{"formula": "Tb2RhAl3", "sg": "P63/mmc", "case": "(21-30) surface", "xc": "r²SCAN", "work function [eV]": 3.4}
{"formula": "CaAuP", "sg": "P63/mmc", "xc": "G0W0 from r²SCAN", "lifetime of electrons at 2 eV by G0W0 [fs]": 18.3, "inelastic mean free path of electrons at 2 eV by G0W0 [nm]": 7.5, "inelastic mean free path of electrons at 5 eV by G0W0 [nm]": 1.2, "lifetime of holes at 2 eV by G0W0 [fs]": 20.8, "inelastic mean free path of holes at 2 eV by G0W0 [nm]": 10.5}